[HSE06] monoclinic HfO2 (P21/c), N on O's site next to S on O's site, charge 0, spin 1/2, on the O site with 4 Hf at a mean 2.20 Å and the O site with 3 Hf at a mean 2.08 Å, about C1 symmetry, nucleus: O with 4 Hf at 2.14 to 2.30 Å, 5.36 Å from the atom with the most spin (remark: this charge is never the stable one; the sign means little, as η is near 1): ¹⁷O quadrupole coupling constant = 0.89 MHz, EFG asymmetry (Vxx − Vyy)/Vzz = 0.97
[rev-vdW-DF2] bare Ir(111), band of the umbrella of CH3 bonded to C (one mode per cell) at the reacting site after the step Ru(EtCp)2 → C14H17Ru* + H* (Ru(EtCp)2 dissociates at a C-H bond of an ethyl's CH3), 1.0 nm² cell (remark: not checked against measurements; the product may have lower forms): out-of-plane IR intensity per cell = 0.1 km/mol
[PBEsol ΔSCF on r2SCAN+rVV10 geometries] bare RuAl(110), C atom (bonded to H and 2 C, and to Ru and Al of the surface) of intact adsorbed CoCp2, coverage 1.00 per nm² (remark: its lab check passed, but had no case like this; partly dissociated, with a bond stretched by over 18%; may be in another magnetic state; at best metastable, as a reacted form is lower): C 1s binding energy (referenced to the Fermi level, calibrated to one measured line) = 284.23 eV
[r2SCAN+rVV10] hydrogenated amorphous silicon carbide (a-SiC:H, 42 at.% H, Si40C44H60 cell), reaction Si-CH3 + CH3OH → Si-OCH3 + CH4 of one molecule with one Si-CH3 bond, bond length 1.87 Å, one bond selected for a low transition-state energy, attacked Si (CN: 1 H, 3 C), leaving C (CN: 3 H, 1 Si) at 107°, 112° and 114° to the Si–C bond (remark: barely checked against measurements; the glass is a bond-switching model; probably about 0.2 eV too low, to judge by coupled cluster on molecules): transition-state energy relative to the gas-phase molecule and pristine glass = 1.64 eV, activation energy relative to the molecule's lowest-energy state next to the bond = 1.77 eV
[r2SCAN] SiO2 on Si0.5Ge0.5(001) strained to Si, Si dangling bond (backed by two Si and one Ge, a centre of the Pb family) near the interface, 0.9 Å into the Si0.5Ge0.5 from interface 1, total charge 0, reaction: Si-F + H2O → Si-OH + HF (remark: one path at one site in one model; the reactants have a lower arrangement; not checked against measurements): initial-state energy EIS referenced to the isolated neutral passivated dangling bond and H2O(g) = -0.04 eV
[rev-vdW-DF2] hydroxylated monoclinic ZrO2(001) (bridging OH density 7.5 nm⁻²), band of the skeletal bend at Zr bonded to six O (mixed with the skeletal bend at Zr bonded to seven O; symmetric Hf-O stretch of O bonded to Hf and two Zr; one mode per cell) at the reacting site after the step O-H* + HfCl4 → O-HfCl3* + HCl, cell covering 1.1 square nanometres (remark: such values missed their lab check in r2SCAN+rVV10; the product may have lower forms): harmonic frequency ω = 600 cm^-1
[r2SCAN] 4H-silicon carbide, defect pair of P incorporated on the Si sublattice and S incorporated on the C sublattice, charge-state-specific ground-state geometry (remark: the pair may not be bound; not checked against measurements): relaxation volume at charge +3, Fermi level at the top of the valence band = 8.2 Å^3, relaxation volume ΔV_rel of the +3 charge state, Fermi energy at the conduction band edge = 9.3 Å^3, gradient of formation energy against tensile biaxial strain, (001) plane, charge +3, p-type limit (EF at VBM) = -325 meV/%, strain sensitivity of the defect formation energy under [100] uniaxial tensile stress, signed minimum over orientations (q = +3, Fermi level at VBM) = -135 meV/%, formation energy change per unit tensile strain under [100] uniaxial stress, highest value over orientations, q = +3, EF at the valence band maximum = -120 meV/%
[optB88-vdW//rev-vdW-DF2] reaction SiH2I2* → SiHI2* + H* on Si-terminated tetragonal MoSi2(112) precovered with 3.6 (Cp) per nm², 1.65 nm² of surface per periodic cell (remark: the same calculation in rev-vdW-DF2 missed its lab check on clean surfaces' barriers; the layer rearranges into a higher form than its reference, and a lower one may exist; the search may have missed a lower arrangement of the layer; the barrier may be too low, as DFT didn't follow the whole path): ETS − EIS, with the adsorbed reactant as initial state = 1.31 eV, reverse barrier referenced to the products adsorbed separately = 1.11 eV, transition-state energy relative to the gas-phase reactant = 0.75 eV